Within r²SCAN on HSE06 geometries, an In-for-Sn substitution in rutile tin dioxide in P42/mnm, No. 136 (charge +1, spin 1, about C2v symmetry, nucleus: Sn with 6 O at 2.05 to 2.08 Å, 4.79 Å from the atom with the most spin, mean of 4 alike) (remark: the isotropic part lacks core polarization) is found to have an isotropic ¹¹⁹Sn hyperfine coupling constant A_iso of 15.4 MHz and a ¹¹⁹Sn dipolar hyperfine coupling T (A∥ = a_iso + 2T) of -0.29 MHz.